DFT results

Substitutional boron on the silicon site in α-quartz SiO₂ (P3₂21) (overall spin moment 1 μB when the defect charge is 0, 0 μB when it is -1) was studied in HISS (remark: one vibration describes it poorly; such values missed their lab check), where its Huang-Rhys parameter for charge state 0, from the relaxed geometry of charge state -1 equals 47, its effective vibrational quantum ħΩ at charge 0 along the generalized coordinate Q between charge states 0 and -1 equals 28 meV, its Huang-Rhys parameter for charge state -1, from the relaxed geometry of charge state 0 equals 38, its effective vibrational quantum ħΩ at charge -1 along the generalized coordinate Q between charge states 0 and -1 equals 68 meV and its luminescence band width at 0 K for capture of an electron by the defect with charge 0 equals 0.61 eV.